DFT results

tetragonal Hf₃GeO₈ (101) in I4̄2m, O termination above Hf, from the bulk band edges by DFT-HSE06 -> electron affinity 1.25 eV
tetragonal MgFeAlO₄ (110) in P4₁22, a half layer of Mg termination above FeAlO₃, from the bulk band edges by DFT-HSE06 -> electron affinity 3.30 eV
cubic ZrRhBi (110) in F4̄3m, ZrRhBi termination above ZrRhBi, from the bulk band edges by DFT-r2SCAN -> electron affinity 3.00 eV
Ca2V2O7 in P-1, (100) surface, ending in O over O and O, from the bulk band edges by DFT-r2SCAN -> electron affinity 4.17 eV
Cs3SbS4·H2O in P21/c, (100) surface, ending in S over Cs, from the bulk band edges by r2SCAN+rVV10 -> electron affinity 2.64 eV
hexagonal LiMg₄Ru₂H₁₃ (0001) in P6₃/mmc, MgH₃ termination above Ru, from the bulk band edges by DFT-HSE06 -> electron affinity 1.78 eV
CuTi2O2(PO4)2 in P21/c, (10-1) surface, ending in TiO2 over O, from the bulk band edges by DFT-r2SCAN -> electron affinity 5.70 eV
orthorhombic GeB₃ (110) in Imma, B termination above 2 B, from the bulk band edges by DFT-r2SCAN -> electron affinity 3.11 eV